First-principles data

With HSE, we obtain for ScCuOS (101) (P4/nmm, No. 129) (9.9 Å thick) (remark: doubtful: it includes the strain energy of another functional's geometry) a surface energy σ of 0.3 J/m^2.
With r²SCAN, we obtain for CrRh3 (100) (I4/mmm, No. 139) (7.5 Å thick) (remark: doubtful: it includes the strain energy of another functional's geometry) a surface energy σ of 2.4 J/m^2.
Calculations on TiAuAl (110) (F-43m, No. 216) (8.5 Å thick) with HSE (remark: doubtful: it includes the strain energy of another functional's geometry) yield a surface energy σ of 2.0 J/m^2.
Calculations on L21 ScPt2In (110) (11.5 Å thick) with BLYP (remark: doubtful: it includes the strain energy of another functional's geometry) yield a surface energy σ of 0.7 J/m^2.
With r2SCAN+D4, we obtain for RbK4F5 (010) (C2/m, No. 12) (7.6 Å thick) a surface energy σ of 0.5 J/m^2.
With r²SCAN, we obtain for the (11-20) surface of InSbSnS (R3m) (7.1 Å film) a surface energy σ of 0.3 J/m^2.
Calculations on Zr6MoAg (100) (C2/m, No. 12) (9.3 Å thick) with r²SCAN yield a surface energy σ of 1.6 J/m^2.
Calculations on CsPo (11-20) (P6_3/mmc, No. 194) (9.3 Å thick) with PBEsol+D3 yield a surface energy σ of 0.3 J/m^2.
Calculations on ScCuSnS3 (110) (Cmc2_1, No. 36) (3.6 Å thick) with GGA-PBEsol yield a surface energy σ of 0.5 J/m^2.
Calculations on Sr2ZrSnO6 (010) (P2_1/c, No. 14) (11.5 Å thick) with GGA-PBEsol yield a surface energy σ of 1.3 J/m^2.
Calculations on Rh2Sn (110) (Pnma, No. 62) (8.4 Å thick) with HSE12 (remark: doubtful: it includes the strain energy of another functional's geometry) yield a surface energy σ of 1.9 J/m^2.
Calculations on Ag3Te (100) (I4/mmm, No. 139) (4.3 Å thick) with r²SCAN yield a surface energy σ of 0.6 J/m^2.
Calculations on CaNi4Sn6 (100) (I-42m, No. 121) (10.1 Å thick) with HSE (remark: doubtful: it includes the strain energy of another functional's geometry) yield a surface energy σ of 0.9 J/m^2.
Calculations on HfTiSi (100) (P4/nmm, No. 129) (11.2 Å thick) with HSE (remark: doubtful: it includes the strain energy of another functional's geometry) yield a surface energy σ of 2.5 J/m^2.
With r²SCAN, we obtain for TaMo (010) (C2/m, No. 12) (9.0 Å thick) a surface energy σ of 2.9 J/m^2.
Calculations on the (0001) surface of Ca3Mg4Y2 (P-3m1) (10.2 Å film) with r²SCAN yield a surface energy σ of 0.5 J/m^2.
Calculations on SnTe5 (100) (P2/m, No. 10) (11.0 Å thick) with r²SCAN yield a surface energy σ of 0.3 J/m^2.
Calculations on LaIrAl2 (11-20) (R3m, No. 160) (4.4 Å thick) with HSE (remark: doubtful: it includes the strain energy of another functional's geometry) yield a surface energy σ of 1.4 J/m^2.
With GGA-PBEsol, we obtain for the (100) surface of NbMo (P4/nmm) (4.5 Å film) a surface energy σ of 2.8 J/m^2.
With r2SCAN+SOC, we obtain for the (110) surface of Y5PtZn4 (P4/mmm) (10.0 Å film) (remark: doubtful: it includes the strain energy of another functional's geometry) a surface energy σ of 1.2 J/m^2.
Calculations on the (110) surface of HfZr3NbN5 (I4mm) (6.8 Å film) with r2SCAN+D3(BJ) (remark: doubtful: the cells may differ in a second way, such as a distortion that only some of them made, so their differences needn't come from the stated change) yield a surface energy σ of 1.9 J/m^2.
Calculations on IrPt8 (001) (I4/mmm, No. 139) (3.9 Å thick) with optPBE-vdW (remark: doubtful: it includes the strain energy of another functional's geometry) yield a surface energy σ of 2.0 J/m^2.
Calculations on LaSF (11-20) (P-6m2, No. 187) (12.3 Å thick) with SevenNet-0 (machine-learned potential) yield a surface energy σ of 0.7 J/m^2.
With MACE-MPA-0 (machine-learned potential), we obtain for Mo2N3 (010) (Cm, No. 8) (12.8 Å thick) a surface energy σ of 1.6 J/m^2.
Calculations on D03-type V3Al (110) (6.4 Å thick) with r²SCAN yield a surface energy σ of 2.5 J/m^2.
With HISS, we obtain for YLuO3 (0001) (R-3, No. 148) (14.9 Å thick) (remark: doubtful: it includes the strain energy of another functional's geometry) a surface energy σ of 1.6 J/m^2.
With HISS, we obtain for ZrTa3Ga2 (110) (Fmm2, No. 42) (4.5 Å thick) (remark: doubtful: it includes the strain energy of another functional's geometry) a surface energy σ of 2.3 J/m^2.
Calculations on Y2SnC (11-20) (R-3m, No. 166) (7.2 Å thick) with r²SCAN yield a surface energy σ of 1.2 J/m^2.
With PET-OMAD-S (machine-learned potential), we obtain for BaMg2Au (001) (Cmcm, No. 63) (8.4 Å thick) a surface energy σ of 0.6 J/m^2.
With HSE, we obtain for the (010) surface of MgAu3Zn4 (C2/m) (3.6 Å film) (remark: doubtful: it includes the strain energy of another functional's geometry) a surface energy σ of 1.0 J/m^2.
Calculations on LaYBi2 (11-20) (R-3m, No. 166) (11.3 Å thick) with r2SCAN+SOC yield a surface energy σ of 1.0 J/m^2.
Calculations on Sr3RhN3 (0001) (P6_3/m, No. 176) (13.1 Å thick) with r²SCAN yield a surface energy σ of 0.8 J/m^2.